AlN, Zr_Al–V_Al complex, charge-state-specific ground-state geometry by HSE (remark: not checked against measurements) => (-1/-2) charge transition level above the VBM at -1.5% hydrostatic volume change 2.463 eV, (-1/-2) charge transition level above the VBM at +1.5% hydrostatic volume change 2.442 eV, (-1/-2) charge transition level above the VBM at -2% biaxial strain in the (001) plane 2.761 eV, (-1/-2) charge transition level above the VBM at +2% biaxial strain in the (001) plane 2.156 eV, (-1/-2) charge transition level above the VBM at -1% strain under uniaxial stress along [100], most favorable defect orientation 2.511 eV, (-1/-2) charge transition level above the VBM at +1% strain under uniaxial stress along [100], most favorable defect orientation 2.384 eV
Si, point defect Tc_i, charge-state-specific ground-state geometry by HSE => (0/-1) charge transition level above the VBM at -1.5% hydrostatic volume change 0.953 eV, (0/-1) charge transition level above the VBM at +1.5% hydrostatic volume change 0.976 eV, defect level (0/-1) above Ev with -2% biaxial strain in the (001) plane, in the energetically preferred orientation 0.870 eV, (0/-1) charge transition level above the VBM at -1% strain under uniaxial stress along [110], most favorable defect orientation 0.893 eV, (0/-1) charge transition level above the VBM at +1% strain under uniaxial stress along [110], most favorable defect orientation 0.935 eV
HfO2 [Pca21], Ti on Hf's site next to a vacancy of O, in its lowest form at each charge by HSE (remark: the supercell may bias an open shell's anisotropy; its two charges lie on unlike sites or axes; not checked against measurements) => (+2/+1) charge transition level above the VBM at -1.5% hydrostatic volume change 3.390 eV, (+2/+1) charge transition level above the VBM at +1.5% hydrostatic volume change 3.324 eV, (+2/+1) charge transition level above the VBM at -2% biaxial strain in the (001) plane 3.368 eV, (+2/+1) charge transition level above the VBM at +2% biaxial strain in the (001) plane 3.333 eV, CTL (+2/+1) referenced to the valence band edge at -1% strain, uniaxial loading along [100] 3.348 eV, CTL (+2/+1) referenced to the valence band edge at +1% strain, uniaxial loading along [100] 3.367 eV
corundum (Al2O3), N_O–V_O complex, charge-state-specific ground-state geometry by HSE (remark: the supercell may bias an open shell's anisotropy; not checked against measurements) => (+1/0) charge transition level above the VBM at -1.5% hydrostatic volume change 4.031 eV, (+1/0) charge transition level above the VBM at +1.5% hydrostatic volume change 4.137 eV, (+1/0) charge transition level above the VBM at -2% biaxial strain in the (001) plane 3.945 eV, (+1/0) charge transition level above the VBM at +2% biaxial strain in the (001) plane 4.027 eV, (+1/0) charge transition level above the VBM at -1% strain under uniaxial stress along [100], most favorable defect orientation 4.057 eV, (+1/0) charge transition level above the VBM at +1% strain under uniaxial stress along [100], most favorable defect orientation 4.093 eV
beta-Ga2O3 [C2/m], Mn on Ga's site, in its lowest form at each charge by HSE (remark: the supercell may bias an open shell's anisotropy; not checked against measurements) => (0/-1) charge transition level above the VBM at -1.5% hydrostatic volume change 3.472 eV, (0/-1) charge transition level above the VBM at +1.5% hydrostatic volume change 3.268 eV, (0/-1) charge transition level above the VBM at -2% biaxial strain in the (001) plane 3.570 eV, (0/-1) charge transition level above the VBM at +2% biaxial strain in the (001) plane 3.049 eV, CTL (0/-1) referenced to the valence band edge at -1% strain, uniaxial loading along [100] 3.418 eV, CTL (0/-1) referenced to the valence band edge at +1% strain, uniaxial loading along [100] 3.323 eV
ordered Hf0.5Zr0.5O2 [Pc], point defect O_i, alloy with ordered site occupancies, energetically preferred defect structure taken separately for each charge by HSE (remark: not checked against measurements) => (0/-2) charge transition level above the VBM at -1.5% hydrostatic volume change 2.337 eV, (0/-2) charge transition level above the VBM at +1.5% hydrostatic volume change 2.330 eV, (0/-2) charge transition level above the VBM at -2% biaxial strain in the (001) plane 2.260 eV, (0/-2) charge transition level above the VBM at +2% biaxial strain in the (001) plane 2.333 eV, CTL (0/-2) referenced to the valence band edge at -1% strain, uniaxial loading along [100] 2.302 eV, CTL (0/-2) referenced to the valence band edge at +1% strain, uniaxial loading along [100] 2.355 eV
fluorite CaF2, point defect O_F, charge-state-specific ground-state geometry by HSE (remark: the supercell may bias an open shell's anisotropy; not checked against measurements) => (0/-1) charge transition level above the VBM at -1.5% hydrostatic volume change 4.214 eV, (0/-1) charge transition level above the VBM at +1.5% hydrostatic volume change 4.155 eV, defect level (0/-1) above Ev with -2% biaxial strain in the (001) plane, in the energetically preferred orientation 4.222 eV, defect level (0/-1) above Ev with +2% biaxial strain in the (001) plane, in the energetically preferred orientation 4.098 eV, (0/-1) charge transition level above the VBM at -1% strain under uniaxial stress along [110], most favorable defect orientation 4.191 eV, (0/-1) charge transition level above the VBM at +1% strain under uniaxial stress along [110], most favorable defect orientation 4.174 eV
monoclinic ZrO2, Ge_Zr–O_i complex, charge-state-specific ground-state geometry by HSE (remark: the supercell may bias an open shell's anisotropy; not checked against measurements) => (+1/0) charge transition level above the VBM at -1.5% hydrostatic volume change 1.319 eV, (+1/0) charge transition level above the VBM at +1.5% hydrostatic volume change 1.142 eV, (+1/0) charge transition level above the VBM at -2% biaxial strain in the (001) plane 1.329 eV, (+1/0) charge transition level above the VBM at +2% biaxial strain in the (001) plane 1.071 eV, CTL (+1/0) referenced to the valence band edge at -1% strain, uniaxial loading along [100] 1.243 eV, CTL (+1/0) referenced to the valence band edge at +1% strain, uniaxial loading along [100] 1.181 eV
β-Si3N4, point defect C_i, charge-state-specific ground-state geometry by HSE (remark: the supercell may bias an open shell's anisotropy; not checked against measurements) => (0/-1) charge transition level above the VBM at -1.5% hydrostatic volume change 2.407 eV, (0/-1) charge transition level above the VBM at +1.5% hydrostatic volume change 2.424 eV, (0/-1) charge transition level above the VBM at -2% biaxial strain in the (001) plane 2.220 eV, (0/-1) charge transition level above the VBM at +2% biaxial strain in the (001) plane 2.581 eV, (0/-1) charge transition level above the VBM at -1% strain under uniaxial stress along [100], most favorable defect orientation 2.407 eV, (0/-1) charge transition level above the VBM at +1% strain under uniaxial stress along [100], most favorable defect orientation 2.459 eV
4H-SiC, C_Si–F_C complex, charge-state-specific ground-state geometry by HSE (remark: not checked against measurements) => (+1/0) charge transition level above the VBM at -1.5% hydrostatic volume change 2.026 eV, (+1/0) charge transition level above the VBM at +1.5% hydrostatic volume change 2.020 eV, (+1/0) charge transition level above the VBM at +2% biaxial strain in the (001) plane 2.229 eV, (+1/0) charge transition level above the VBM at -1% strain under uniaxial stress along [100], most favorable defect orientation 1.763 eV, (+1/0) charge transition level above the VBM at +1% strain under uniaxial stress along [100], most favorable defect orientation 1.981 eV
zinc-blende SiGe [F-43m], S on Si's site, an ordered alloy, in its lowest form at each charge by HSE (remark: not checked against measurements) => (+1/0) charge transition level above the VBM at -1.5% hydrostatic volume change 0.750 eV, (+1/0) charge transition level above the VBM at +1.5% hydrostatic volume change 0.750 eV, (+1/0) charge transition level above the VBM at -2% biaxial strain in the (001) plane 0.630 eV, (+1/0) charge transition level above the VBM at +2% biaxial strain in the (001) plane 0.558 eV, CTL (+1/0) referenced to the valence band edge at -1% strain, uniaxial loading along [110] 0.676 eV, CTL (+1/0) referenced to the valence band edge at +1% strain, uniaxial loading along [110] 0.705 eV
zircon-type ZrSiO4, point defect P_Si, charge-state-specific ground-state geometry by HSE (remark: not checked against measurements) => (+1/-1) charge transition level above the VBM at -1.5% hydrostatic volume change 5.731 eV, (+1/-1) charge transition level above the VBM at +1.5% hydrostatic volume change 5.587 eV, (+1/-1) charge transition level above the VBM at -2% biaxial strain in the (001) plane 5.677 eV, (+1/-1) charge transition level above the VBM at +2% biaxial strain in the (001) plane 5.633 eV, (+1/-1) charge transition level above the VBM at -1% strain under uniaxial stress along [100], most favorable defect orientation 5.661 eV, (+1/-1) charge transition level above the VBM at +1% strain under uniaxial stress along [100], most favorable defect orientation 5.656 eV
hexagonal La2O3 [P-3m1], Si_La–O_i complex, charge-state-specific ground-state geometry by HSE (remark: the pair may not be bound; not checked against measurements) => (+1/-1) charge transition level above the VBM at -1.5% hydrostatic volume change 1.635 eV, (+1/-1) charge transition level above the VBM at +1.5% hydrostatic volume change 1.664 eV, (+1/-1) charge transition level above the VBM at -2% biaxial strain in the (001) plane 1.686 eV, (+1/-1) charge transition level above the VBM at +2% biaxial strain in the (001) plane 1.516 eV, (+1/-1) charge transition level above the VBM at -1% strain under uniaxial stress along [100], most favorable defect orientation 1.608 eV, (+1/-1) charge transition level above the VBM at +1% strain under uniaxial stress along [100], most favorable defect orientation 1.642 eV
low quartz (SiO2), point defect Si_i, charge-state-specific ground-state geometry by HSE (remark: a doubtful state; depends on the cell's size; not checked against measurements) => (+4/+2) charge transition level above the VBM at -1.5% hydrostatic volume change 2.163 eV, (+4/+2) charge transition level above the VBM at +1.5% hydrostatic volume change 2.123 eV, (+4/+2) charge transition level above the VBM at -2% biaxial strain in the (001) plane 2.212 eV, (+4/+2) charge transition level above the VBM at -1% strain under uniaxial stress along [100], most favorable defect orientation 2.148 eV, (+4/+2) charge transition level above the VBM at +1% strain under uniaxial stress along [100], most favorable defect orientation 2.094 eV
anatase (TiO2), point defect Ni_Ti, charge-state-specific ground-state geometry by HSE (remark: the supercell may bias an open shell's anisotropy; not checked against measurements) => (-1/-2) charge transition level above the VBM at -1.5% hydrostatic volume change 1.694 eV, (-1/-2) charge transition level above the VBM at -2% biaxial strain in the (001) plane 1.730 eV, CTL (-1/-2) referenced to the valence band edge at -1% strain, uniaxial loading along [100] 1.646 eV
zinc-blende GaP [F-43m], vacancy of Ga, in its lowest form at each charge by HSE (remark: not checked against measurements) => (-2/-3) charge transition level above the VBM at -1.5% hydrostatic volume change 1.109 eV, (-2/-3) charge transition level above the VBM at +1.5% hydrostatic volume change 1.130 eV, defect level (-2/-3) above Ev with +2% biaxial strain in the (001) plane, in the energetically preferred orientation 1.014 eV, (-2/-3) charge transition level above the VBM at -1% strain under uniaxial stress along [110], most favorable defect orientation 1.083 eV, (-2/-3) charge transition level above the VBM at +1% strain under uniaxial stress along [110], most favorable defect orientation 1.108 eV
C [Fd-3m], N_C–C_i complex, charge-state-specific ground-state geometry by HSE => (+1/0) charge transition level above the VBM at -1.5% hydrostatic volume change 0.709 eV, (+1/0) charge transition level above the VBM at +1.5% hydrostatic volume change 0.704 eV, defect level (+1/0) above Ev with -2% biaxial strain in the (001) plane, in the energetically preferred orientation 0.483 eV, defect level (+1/0) above Ev with +2% biaxial strain in the (001) plane, in the energetically preferred orientation 0.588 eV, (+1/0) charge transition level above the VBM at -1% strain under uniaxial stress along [110], most favorable defect orientation 0.639 eV, (+1/0) charge transition level above the VBM at +1% strain under uniaxial stress along [110], most favorable defect orientation 0.674 eV
rutile SnO2, point defect Ti_Sn, charge-state-specific ground-state geometry by HSE (remark: the supercell may bias an open shell's anisotropy; not checked against measurements) => (+1/0) charge transition level above the VBM at -1.5% hydrostatic volume change 0.239 eV, (+1/0) charge transition level above the VBM at +1.5% hydrostatic volume change 0.302 eV, (+1/0) charge transition level above the VBM at -2% biaxial strain in the (001) plane 0.244 eV, (+1/0) charge transition level above the VBM at +2% biaxial strain in the (001) plane 0.307 eV, CTL (+1/0) referenced to the valence band edge at -1% strain, uniaxial loading along [100] 0.270 eV, CTL (+1/0) referenced to the valence band edge at +1% strain, uniaxial loading along [100] 0.276 eV
GaN, B_Ga–V_N complex, charge-state-specific ground-state geometry by HSE (remark: its two charges lie on unlike sites or axes; not checked against measurements) => (+3/+1) charge transition level above the VBM at -1.5% hydrostatic volume change 0.651 eV, (+3/+1) charge transition level above the VBM at +1.5% hydrostatic volume change 0.882 eV, (+3/+1) charge transition level above the VBM at -2% biaxial strain in the (001) plane 0.218 eV, (+3/+1) charge transition level above the VBM at +2% biaxial strain in the (001) plane 1.165 eV, (+3/+1) charge transition level above the VBM at -1% strain under uniaxial stress along [100], most favorable defect orientation 0.670 eV, (+3/+1) charge transition level above the VBM at +1% strain under uniaxial stress along [100], most favorable defect orientation 0.841 eV